Relaxed structures from a DFT study of a Ga vacancy near the interface of SiO2 on the polar faces of GaN

They can include metastable forms and reference structures, such as a clean host or a free molecule. Learned potentials proposed many of the starting structures, and made any amorphous part.

A periodic cell (Ga78H6N75O73Si33, charge -3), relaxed in HSE06:
265
Lattice="11.4786 0 0 -0.4415 11.4701 0 0.483 -0.349 25.1699" pbc="T T T"
N 2.263 8.816 0.4
N 8.419 7.171 0.469
N 4.541 11.07 0.593
N 9.334 4.146 0.661
N 6.205 4.832 0.711
N 3.176 5.687 0.678
N 0.076 6.441 0.676
N 5.368 7.959 0.659
N 1.84 0.424 0.806
N 0.957 3.425 0.823
N 10.664 9.524 0.79
N 7.665 10.308 0.817
N 10.262 1.155 0.882
N 7.145 1.88 0.873
N 4.053 2.674 0.938
Ga 7.967 5.393 1.247
Ga 1.835 7.02 1.246
Ga 10.211 7.695 1.238
Ga 4.024 9.297 1.209
Ga 11.074 4.699 1.348
Ga 7.15 8.5 1.31
Ga 0.98 10.051 1.298
Ga 6.707 0.071 1.388
Ga 3.659 0.839 1.355
Ga 8.922 2.395 1.422
Ga 2.708 3.949 1.423
Ga 4.948 6.15 1.352
Ga 0.513 1.66 1.489
Ga 5.823 3.137 1.505
Ga 9.403 10.848 1.47
N 7.994 5.43 3.217
N 1.833 6.984 3.211
N 10.188 7.713 3.201
N 7.123 8.472 3.242
N 4.02 9.254 3.182
N 0.956 10.014 3.244
N 6.681 0.063 3.322
N 3.601 0.832 3.308
N 2.695 3.914 3.342
N 11.08 4.661 3.289
N 4.916 6.188 3.274
N 0.514 1.616 3.393
N 8.884 2.379 3.352
N 5.796 3.128 3.403
N 9.348 10.786 3.375
Ga 3.146 5.705 3.942
Ga 0.052 6.459 3.898
Ga 8.443 7.194 3.917
Ga 5.341 7.981 3.905
Ga 2.274 8.752 3.919
Ga 10.67 9.479 3.929
Ga 4.466 11.017 3.945
Ga 1.835 0.316 3.976
Ga 10.215 1.107 4.016
Ga 7.125 1.847 4.005
Ga 4.013 2.618 4.004
Ga 0.928 3.408 4.002
Ga 9.308 4.173 3.962
Ga 6.246 4.932 3.968
Ga 7.568 10.252 3.96
N 0.048 6.437 5.843
N 8.433 7.185 5.847
N 5.329 7.963 5.843
N 1.797 0.305 5.91
N 10.195 1.077 5.932
N 7.1 1.851 5.916
N 3.994 2.612 5.933
N 0.911 3.372 5.917
N 9.293 4.148 5.89
N 6.22 4.92 5.887
N 3.141 5.674 5.866
N 2.258 8.743 5.856
N 10.658 9.475 5.853
N 7.546 10.243 5.885
N 4.443 11.013 5.874
Ga 6.655 0.059 6.534
Ga 11.062 4.648 6.541
Ga 1.824 6.95 6.507
Ga 10.19 7.71 6.535
Ga 7.1 8.447 6.539
Ga 3.558 0.811 6.567
Ga 0.475 1.585 6.603
Ga 8.868 2.354 6.577
Ga 5.777 3.139 6.568
Ga 2.662 3.908 6.574
Ga 7.972 5.419 6.581
Ga 4.899 6.184 6.572
Ga 4.024 9.23 6.557
Ga 0.915 9.991 6.571
Ga 9.329 10.737 6.55
N 6.624 0.076 8.438
N 1.845 6.938 8.415
N 7.092 8.418 8.442
N 3.524 0.808 8.504
N 0.445 1.559 8.537
N 8.854 2.323 8.488
N 5.745 3.134 8.492
N 2.615 3.902 8.496
N 11.047 4.616 8.456
N 7.938 5.386 8.496
N 4.891 6.153 8.495
N 10.191 7.702 8.452
N 4.018 9.231 8.488
N 0.895 9.984 8.513
N 9.332 10.695 8.459
Ga 0.066 6.419 9.014
Ga 7.081 1.85 9.147
Ga 3.958 2.637 9.081
Ga 2.232 8.702 9.124
Ga 7.519 10.217 9.094
Ga 4.455 11.024 9.105
Ga 1.753 0.288 9.201
Ga 10.127 0.993 9.196
Ga 0.86 3.346 9.217
Ga 9.271 4.123 9.15
Ga 6.188 4.898 9.248
Ga 3.134 5.67 9.207
Ga 8.415 7.178 9.214
Ga 5.374 7.924 9.224
Ga 10.621 9.445 9.239
N 0.189 6.379 10.867
N 7.461 10.335 10.888
N 3.894 2.634 10.976
N 2.211 8.725 11.046
N 10.09 0.892 11.094
N 7.043 1.909 11.061
N 9.272 4.063 11.053
N 3.136 5.607 11.127
N 8.567 7.017 11.05
N 5.188 7.881 11.088
N 4.41 11.046 11.113
N 1.762 0.289 11.19
N 0.79 3.297 11.188
N 6.15 4.872 11.238
N 10.655 9.369 11.274
Ga 4.009 9.205 11.426
Ga 3.542 0.878 11.523
Ga 6.712 0.052 11.62
Ga 10.995 4.716 11.605
Ga 10.258 7.463 11.604
Ga 8.857 2.282 11.719
Ga 5.658 3.053 11.741
Ga 0.293 1.458 11.831
Ga 2.589 3.869 11.81
Ga 7.967 5.395 11.768
Ga 1.829 6.903 11.757
Ga 9.061 10.432 11.807
Ga 4.873 6.225 11.91
Ga 0.964 9.948 11.889
O 10.65 5.932 13.088
O 4.965 2.303 13.311
H 2.525 3.796 13.348
H 1.682 6.966 13.288
O 6.999 0.318 13.375
O 9.354 2.469 13.471
O 8.432 9.899 13.495
O 11.432 0.872 13.552
O 8.179 5.308 13.59
O 1.701 9.907 13.586
O 4.871 6.411 13.773
Si 9.571 5.675 14.266
Si 7.516 10.933 14.33
Si 10.154 1.418 14.399
Si 5.034 2.593 14.88
O 3.294 8.184 14.898
Si 2.541 9.608 14.903
O 3.744 10.701 15.016
O 9.091 0.378 15.057
O 6.12 3.795 15.076
Si 4.055 6.777 15.094
O 9.542 7.062 15.157
O 10.102 4.603 15.341
O 3.566 3.046 15.433
O 2.92 5.641 15.35
O 6.41 10.472 15.497
O 5.511 1.331 15.777
O 10.748 2.081 15.755
O 1.038 3.918 15.932
Si 5.008 11.187 15.908
Si 2.61 4.213 16.001
O 7.436 5.979 16.126
Si 10.973 3.584 16.209
O 1.626 9.66 16.247
Si 6.875 4.449 16.318
Si 8.591 7.1 16.441
O 4.882 6.902 16.549
O 8.263 8.668 16.76
O 8 3.441 16.885
O 10.594 9.978 16.895
O 5.765 4.614 17.497
Si 0.606 9.654 17.465
O 4.636 10.843 17.47
O 2.884 4.304 17.573
Si 9.121 9.792 17.551
O 10.443 3.651 17.77
O 8.236 11.124 17.811
Si 5.376 6.135 17.902
O 9.212 6.59 17.863
Si 8.9 3.398 18.23
O 0.621 8.21 18.245
O 1.059 10.815 18.526
O 6.696 6.698 18.714
Si 5.074 -0.113 18.996
O 8.681 1.993 18.999
Si 2.933 5.019 18.981
O 4.189 6.05 19.007
Si 8.158 0.471 19.12
Si 8.207 6.176 19.072
O 9.51 9.332 19.069
O 4.134 1.21 19.188
O 8.364 4.568 19.235
O 6.573 0.39 19.322
O 1.6 5.892 19.285
Si 1.073 7.394 19.575
Si 1.354 -0.027 20.011
O 3.131 3.764 19.973
O 4.154 10.113 19.969
O 1.778 1.531 20.128
Si 3.281 2.174 20.191
O 2.302 8.22 20.207
O 8.776 -0.248 20.449
Si 9.601 10.23 20.412
O 11.315 -0.252 20.492
O 8.663 6.863 20.451
O 11.311 7.215 20.629
Si 2.981 9.496 20.926
O 1.874 10.668 21.052
Si 9.871 7.486 21.311
O 9.684 9.08 21.533
O 4.048 2.162 21.606
O 5.325 -0.02 22.357
O 3.267 8.961 22.449
Si 4.824 1.43 22.79
O 9.693 6.795 22.801
O 1.158 7.596 23.445
O 5.716 8.912 23.4
O 4.905 4.444 23.469
O 11.022 4.576 23.505
O 2.308 4.997 23.517
O 6.023 2.196 23.568
O 9.766 2.21 23.566
O 8.336 4.382 23.587
O 6.966 6.537 23.613
O 1.075 1.14 23.698
Si 2.292 8.675 23.742
O 7.744 -0.284 23.79
O 4.254 6.867 23.763
O 8.292 8.615 23.775
O 1.612 10.161 23.831
Ga 5.563 10.643 23.805
O 9.862 10.633 23.829
O 3.64 1.023 23.889
Ga 6.58 3.963 23.949
Ga 0.749 5.86 23.9
Si 8.518 7.034 23.901
Si 9.761 3.742 24.015
Ga 10.813 0.869 24.095
Si 3.752 5.339 24.061
Si 5.715 7.508 24.067
Si 2.272 0.241 24.222
Si 8.4 10.137 24.232
H 11.092 9.299 24.947
H 7.592 1.489 25.02
H 1.451 3.017 24.973
H 4.606 2.339 25.095

A periodic cell (Ga78H6N75O73Si33, charge +4, net moment 1 μB), relaxed in HSE06:
265
Lattice="11.4786 0 0 -0.4415 11.4701 0 0.483 -0.349 25.1699" pbc="T T T"
N 2.298 8.841 0.428
N 8.454 7.196 0.502
N 4.596 11.108 0.575
N 9.384 4.175 0.692
N 6.25 4.877 0.737
N 3.23 5.727 0.686
N 0.121 6.467 0.704
N 5.411 8.015 0.661
N 1.016 3.456 0.835
N 10.706 9.547 0.819
N 7.72 10.348 0.839
N 1.879 0.441 0.857
N 10.319 1.182 0.892
N 7.201 1.92 0.88
N 4.113 2.716 0.956
Ga 8.017 5.422 1.226
Ga 1.887 7.052 1.216
Ga 10.253 7.719 1.211
Ga 4.073 9.348 1.167
Ga 6.754 0.108 1.335
Ga 3.719 0.873 1.292
Ga 11.129 4.725 1.323
Ga 5 6.204 1.321
Ga 7.198 8.544 1.284
Ga 1.025 10.074 1.291
Ga 8.981 2.419 1.398
Ga 2.768 3.992 1.394
Ga 0.564 1.695 1.475
Ga 5.884 3.176 1.49
Ga 9.458 10.885 1.451
N 8.072 5.482 3.249
N 1.911 7.036 3.218
N 10.259 7.762 3.234
N 4.098 9.309 3.193
N 6.762 0.114 3.32
N 3.685 0.879 3.307
N 2.777 3.967 3.346
N 11.159 4.707 3.302
N 4.995 6.247 3.28
N 7.2 8.525 3.267
N 1.031 10.057 3.267
N 0.591 1.666 3.411
N 8.964 2.419 3.37
N 5.882 3.175 3.418
N 9.429 10.837 3.392
Ga 0.14 6.506 3.83
Ga 1.924 0.366 3.912
Ga 4.095 2.665 3.939
Ga 9.39 4.215 3.903
Ga 6.317 4.981 3.909
Ga 3.225 5.762 3.883
Ga 8.517 7.247 3.879
Ga 5.415 8.039 3.85
Ga 2.357 8.802 3.874
Ga 10.751 9.536 3.882
Ga 7.649 10.314 3.902
Ga 4.554 11.071 3.893
Ga 10.3 1.155 3.978
Ga 7.206 1.888 3.962
Ga 1.015 3.459 3.95
N 0.161 6.5 5.837
N 1.914 0.367 5.901
N 7.205 1.9 5.929
N 4.103 2.676 5.92
N 1.021 3.443 5.911
N 9.396 4.201 5.888
N 6.311 4.975 5.885
N 3.247 5.75 5.852
N 8.524 7.256 5.929
N 5.43 8.029 5.859
N 2.361 8.81 5.867
N 10.765 9.553 5.859
N 7.662 10.319 5.896
N 4.569 11.075 5.885
N 10.311 1.135 5.959
Ga 11.168 4.717 6.449
Ga 1.935 7.018 6.445
Ga 10.338 7.786 6.412
Ga 7.174 8.561 6.44
Ga 6.773 0.116 6.495
Ga 3.679 0.877 6.474
Ga 0.612 1.654 6.507
Ga 8.972 2.41 6.502
Ga 5.879 3.189 6.489
Ga 2.784 3.982 6.472
Ga 8.062 5.439 6.462
Ga 4.997 6.244 6.487
Ga 4.122 9.304 6.486
Ga 1.029 10.065 6.501
Ga 9.442 10.799 6.499
N 2.772 4.006 8.44
N 11.153 4.711 8.416
N 1.957 7.025 8.41
N 10.317 7.792 8.43
N 6.798 0.111 8.485
N 3.688 0.877 8.46
N 0.633 1.655 8.527
N 8.977 2.398 8.476
N 5.887 3.201 8.475
N 8.055 5.46 8.521
N 5.018 6.231 8.485
N 7.208 8.554 8.509
N 4.156 9.302 8.494
N 1.017 10.064 8.517
N 9.469 10.766 8.497
Ga 8.546 7.259 8.644
Ga 0.176 6.5 8.93
Ga 10.314 1.106 9.017
Ga 4.081 2.705 8.978
Ga 1.026 3.49 9.04
Ga 9.412 4.184 9.048
Ga 2.363 8.798 9.035
Ga 4.588 11.11 9.039
Ga 1.956 0.359 9.094
Ga 7.199 1.911 9.068
Ga 3.25 5.754 9.111
Ga 5.464 7.99 9.077
Ga 7.7 10.336 9.087
Ga 6.284 4.956 9.167
Ga 10.769 9.507 9.207
N 0.255 6.485 10.796
N 4.006 2.737 10.88
N 10.371 1.064 10.975
N 7.185 1.913 11.044
N 9.407 4.142 11.016
N 2.397 8.848 11.015
O 7.792 10.523 10.989
N 0.966 3.508 11.076
N 3.276 5.767 11.114
N 5.273 7.903 11.073
N 4.603 11.137 11.078
N 1.992 0.408 11.226
N 6.227 4.895 11.246
N 10.817 9.441 11.294
Ga 0.609 1.69 11.356
Ga 4.144 9.365 11.405
Ga 11.125 4.84 11.522
Ga 3.782 1.024 11.643
Ga 9.023 2.291 11.579
Ga 5.728 3.032 11.632
Ga 1.966 7.043 11.559
Ga 6.834 0.13 11.674
Ga 2.757 3.977 11.744
Ga 9.516 10.803 11.803
Ga 7.963 4.923 11.909
Ga 1.14 10.091 11.87
Ga 4.959 6.195 12.025
Ga 11.027 7.675 12.103
O 10.656 6.029 13.041
H 1.142 7.505 12.962
N 8.181 8.256 13.005
O 4.929 2.038 13.151
H 2.754 3.872 13.275
O 8.981 2.212 13.365
O 6.342 11.158 13.405
O 9.598 11.229 13.549
O 8.235 5.399 13.56
N 7.255 8.412 13.555
O 1.379 9.787 13.631
O 4.826 6.399 13.813
Si 9.663 5.599 14.29
Si 9.552 1.072 14.357
Si 4.985 2.457 14.733
O 3.047 8.015 14.805
Si 6.938 -0.001 14.937
O 6.131 3.586 14.854
Si 2.223 9.416 14.943
O 10.208 4.281 14.981
Si 3.916 6.665 15.138
O 3.336 10.62 15.054
O 8.314 0.647 15.34
O 10.712 1.715 15.273
O 2.88 5.405 15.28
O 9.639 6.861 15.278
O 3.579 2.826 15.382
O 5.558 1.03 15.474
O 1.044 3.487 15.702
Si 10.956 3.183 15.922
O 5.857 10.305 15.859
Si 2.55 3.979 15.98
O 7.411 5.81 15.983
Si 6.797 4.308 16.18
Si 4.421 11.007 16.15
O 1.381 9.428 16.283
O 4.747 6.824 16.547
Si 8.532 6.913 16.471
O 7.89 3.275 16.726
O 8.133 8.467 16.663
O 10.399 9.852 16.88
O 5.575 4.463 17.217
O 10.35 3.242 17.428
O 2.701 4.082 17.546
Si 0.388 9.568 17.542
Si 8.941 9.588 17.54
O 3.925 11.025 17.625
O 8.002 10.882 17.72
Si 5.258 5.935 17.858
O 9.14 6.407 17.864
Si 8.832 3.138 18.058
O 0.438 8.165 18.346
O 0.85 10.8 18.499
O 6.63 6.371 18.638
O 8.556 1.752 18.81
O 4.075 5.801 18.932
Si 7.962 0.266 19.026
Si 2.741 4.867 18.954
O 9.305 9.134 19.044
O 6.365 0.253 19.105
O 8.393 4.31 19.09
O 1.45 5.814 19.132
Si 8.157 5.916 19.072
Si 4.805 -0.1 19.185
O 4.009 1.259 19.476
Si 0.962 7.282 19.604
Si 1.132 -0.144 20.044
O 2.819 3.693 20.03
O 3.985 10.056 20.047
O 2.248 8.03 20.229
O 1.581 1.394 20.284
Si 3.025 2.147 20.417
Si 9.383 10.064 20.382
O 8.085 11.026 20.366
O 10.63 11.082 20.443
O 8.6 6.585 20.453
O 11.227 7.078 20.669
Si 2.812 9.361 20.95
O 1.615 10.442 21.022
Si 9.767 7.327 21.306
O 9.481 8.913 21.491
O 3.788 2.241 21.831
O 5.364 0.111 22.276
O 3.211 8.943 22.466
Si 4.786 1.492 22.839
O 9.652 6.725 22.825
O 4.957 4.53 23.446
O 5.718 8.96 23.368
O 11.07 4.561 23.533
O 2.342 5.02 23.541
O 1.122 7.614 23.509
O 9.771 2.21 23.619
O 5.985 2.257 23.62
O 8.37 4.413 23.64
O 6.963 6.554 23.639
O 1.136 1.171 23.736
Ga 5.601 10.705 23.7
O 7.785 -0.26 23.804
O 4.254 6.933 23.796
O 8.303 8.617 23.836
Si 2.275 8.675 23.779
O 9.908 10.635 23.833
Ga 6.606 4.016 23.939
Ga 0.774 5.864 23.894
Si 8.516 7.03 23.928
O 1.597 10.16 23.893
O 3.728 0.919 23.997
Si 9.795 3.751 24.028
Si 3.788 5.388 24.048
Ga 10.862 0.878 24.072
Si 5.73 7.562 24.05
Si 8.441 10.153 24.233
Si 2.3 0.233 24.266
H 7.657 1.543 25.025
H 1.506 3.043 24.982
H 11.141 9.322 24.973
H 4.711 2.397 25.113

A periodic cell (Ga78H6N75O73Si33, net moment 1 μB), relaxed in HSE06:
265
Lattice="11.4786 0 0 -0.4415 11.4701 0 0.483 -0.349 25.1699" pbc="T T T"
N 2.291 8.857 0.423
N 8.452 7.218 0.482
N 4.594 11.121 0.571
N 9.379 4.191 0.668
N 6.246 4.892 0.716
N 3.225 5.742 0.679
N 0.115 6.482 0.691
N 5.408 8.03 0.653
N 1.877 0.457 0.848
N 1.01 3.474 0.825
N 10.702 9.57 0.805
N 7.718 10.364 0.811
N 10.313 1.195 0.881
N 7.196 1.932 0.867
N 4.108 2.731 0.942
Ga 8.014 5.442 1.236
Ga 1.878 7.065 1.238
Ga 10.251 7.742 1.227
Ga 4.071 9.36 1.194
Ga 3.717 0.889 1.319
Ga 11.121 4.743 1.339
Ga 4.997 6.218 1.337
Ga 7.194 8.56 1.299
Ga 1.016 10.09 1.316
Ga 6.756 0.121 1.358
Ga 8.974 2.439 1.407
Ga 2.763 4.006 1.407
Ga 0.559 1.713 1.482
Ga 5.881 3.193 1.494
Ga 9.449 10.896 1.469
N 8.066 5.504 3.219
N 1.9 7.055 3.208
N 10.253 7.785 3.208
N 7.194 8.545 3.243
N 4.094 9.325 3.187
N 6.758 0.127 3.315
N 3.682 0.897 3.297
N 2.772 3.989 3.337
N 11.152 4.732 3.29
N 4.991 6.269 3.272
N 1.021 10.075 3.267
N 0.586 1.687 3.395
N 8.957 2.444 3.352
N 5.878 3.197 3.401
N 9.417 10.852 3.389
Ga 1.916 0.387 3.935
Ga 9.38 4.245 3.929
Ga 6.319 5.007 3.937
Ga 3.22 5.787 3.909
Ga 0.123 6.536 3.868
Ga 8.511 7.27 3.903
Ga 5.422 8.059 3.894
Ga 2.354 8.818 3.901
Ga 10.738 9.545 3.925
Ga 7.638 10.318 3.948
Ga 4.548 11.086 3.924
Ga 10.291 1.177 3.992
Ga 7.2 1.907 3.978
Ga 4.094 2.687 3.959
Ga 1.005 3.484 3.968
N 3.236 5.784 5.846
N 0.135 6.543 5.83
N 1.906 0.391 5.887
N 10.3 1.168 5.932
N 7.197 1.919 5.912
N 4.102 2.698 5.904
N 1.012 3.47 5.898
N 9.388 4.241 5.873
N 6.314 5.009 5.873
N 8.517 7.283 5.856
N 5.445 8.058 5.859
N 2.361 8.827 5.854
N 10.748 9.562 5.873
N 7.644 10.32 5.903
N 4.557 11.094 5.881
Ga 6.765 0.132 6.525
Ga 3.671 0.901 6.503
Ga 0.6 1.678 6.53
Ga 8.963 2.451 6.513
Ga 5.884 3.227 6.511
Ga 2.782 4.011 6.487
Ga 11.162 4.761 6.477
Ga 8.067 5.514 6.534
Ga 4.996 6.279 6.529
Ga 1.907 7.042 6.485
Ga 10.273 7.792 6.522
Ga 4.125 9.311 6.535
Ga 1.026 10.079 6.52
Ga 9.422 10.832 6.513
Ga 7.207 8.535 6.564
N 8.965 2.436 8.448
N 2.776 4.03 8.412
N 11.168 4.758 8.407
N 1.926 7.045 8.416
N 6.777 0.141 8.482
N 3.674 0.912 8.458
N 0.618 1.677 8.504
N 5.886 3.231 8.458
N 8.058 5.488 8.468
N 5.01 6.269 8.473
N 10.266 7.808 8.47
N 7.233 8.535 8.537
N 4.137 9.319 8.49
N 1.027 10.093 8.483
N 9.434 10.836 8.462
Ga 10.285 1.161 9.044
Ga 4.088 2.747 8.991
Ga 1.029 3.524 9.043
Ga 0.154 6.549 9.037
Ga 1.941 0.379 9.121
Ga 7.197 1.948 9.087
Ga 9.413 4.231 9.054
Ga 3.245 5.79 9.141
Ga 2.346 8.8 9.095
Ga 10.745 9.57 9.148
Ga 7.675 10.328 9.086
Ga 4.564 11.118 9.065
Ga 6.302 5.008 9.178
Ga 5.476 8.014 9.217
Ga 8.53 7.227 9.277
N 4.056 2.785 10.878
N 0.173 6.569 10.924
N 10.324 1.197 10.986
N 7.177 1.966 11.047
N 1.006 3.516 11.008
N 9.429 4.224 10.965
N 2.338 8.836 11.038
O 7.772 10.624 10.954
N 3.231 5.771 11.062
N 5.386 8.011 11.119
N 10.751 9.602 11.122
N 4.561 11.144 11.062
N 1.972 0.421 11.224
N 6.299 5.013 11.201
Ga 0.6 1.727 11.341
Ga 4.138 9.301 11.392
Ga 6.786 0.174 11.628
Ga 3.785 1.064 11.607
Ga 8.976 2.484 11.623
Ga 5.794 3.183 11.609
Ga 11.168 4.827 11.587
Ga 8.157 5.58 11.599
Ga 10.238 7.727 11.648
Ga 2.768 4.028 11.718
Ga 9.488 10.91 11.739
Ga 1.889 7.02 11.754
Ga 1.059 10.032 11.828
Ga 4.946 6.335 11.887
O 4.924 2.066 13.133
H 2.722 3.815 13.242
H 1.769 6.972 13.276
N 7.86 8.713 13.333
O 8.991 2.224 13.404
O 11.163 5.22 13.354
O 8.485 5.407 13.373
O 6.308 11.236 13.377
O 9.627 11.248 13.515
O 1.355 9.699 13.602
O 4.753 6.323 13.743
N 7.132 8.206 13.964
Si 9.844 5.37 14.239
Si 9.564 1.06 14.343
Si 4.958 2.466 14.695
Si 6.927 0.019 14.903
O 6.152 3.537 14.866
O 3.163 8.071 14.922
Si 2.222 9.39 14.896
O 3.272 10.667 15.017
Si 3.935 6.639 15.085
O 9.802 6.702 15.216
O 8.323 0.599 15.338
O 10.72 1.642 15.32
O 9.907 4.16 15.318
O 2.847 5.431 15.341
O 3.549 2.841 15.356
O 5.526 1.039 15.474
O 0.967 3.506 15.763
O 5.829 10.313 15.814
Si 2.498 3.98 15.947
Si 10.893 3.103 16.009
O 7.498 5.693 15.962
Si 4.39 11.015 16.084
Si 6.854 4.216 16.177
O 1.394 9.408 16.265
Si 8.683 6.764 16.37
O 4.82 6.752 16.497
O 8.258 8.324 16.619
O 7.854 3.13 16.809
O 10.423 9.845 16.899
O 5.633 4.396 17.225
O 2.709 4.011 17.527
Si 0.421 9.545 17.515
Si 8.966 9.484 17.505
O 10.363 3.033 17.565
O 3.91 10.983 17.578
O 7.987 10.754 17.716
Si 5.31 5.882 17.801
O 9.207 6.285 17.828
Si 8.821 3.018 18.112
O 0.468 8.155 18.358
O 0.895 10.776 18.481
O 6.672 6.317 18.619
O 8.511 1.64 18.885
Si 2.779 4.829 18.9
O 4.114 5.757 18.882
Si 7.942 0.142 19.016
Si 8.197 5.842 19.022
O 9.323 9.038 19.02
Si 4.777 -0.156 19.128
O 6.347 0.135 19.1
O 8.404 4.23 19.12
O 1.491 5.784 19.099
O 4.014 1.223 19.434
Si 0.984 7.236 19.588
Si 1.129 -0.178 20.015
O 2.838 3.666 20.003
O 3.934 10.029 20.027
O 1.596 1.354 20.274
O 2.255 7.976 20.255
Si 9.4 9.987 20.34
Si 3.041 2.118 20.377
O 8.635 6.531 20.409
O 8.065 10.893 20.356
O 10.612 11.056 20.368
O 11.254 6.993 20.654
Si 2.787 9.33 20.953
O 1.567 10.387 21.017
Si 9.789 7.264 21.277
O 9.555 8.859 21.461
O 3.811 2.215 21.786
O 5.355 0.085 22.29
O 3.204 8.941 22.47
Si 4.791 1.482 22.823
O 9.637 6.703 22.808
O 4.943 4.526 23.445
O 5.723 8.967 23.362
O 11.064 4.58 23.509
O 2.341 5.045 23.525
O 1.115 7.632 23.502
O 9.795 2.227 23.585
O 5.993 2.259 23.58
O 8.359 4.39 23.603
O 6.969 6.575 23.63
O 1.135 1.18 23.721
Ga 5.597 10.708 23.734
O 7.784 -0.25 23.772
O 4.264 6.936 23.782
O 8.326 8.642 23.787
Si 2.266 8.691 23.793
O 9.905 10.659 23.795
Ga 6.599 4.02 23.944
Ga 0.769 5.878 23.907
Si 8.52 7.058 23.919
O 1.601 10.182 23.874
O 3.717 0.949 23.978
Si 9.792 3.763 24.017
Ga 10.863 0.893 24.083
Si 3.785 5.399 24.055
Si 5.731 7.573 24.057
Si 8.443 10.172 24.216
Si 2.299 0.251 24.267
H 7.652 1.548 25.013
H 1.5 3.064 24.974
H 11.139 9.348 24.961
H 4.69 2.406 25.1
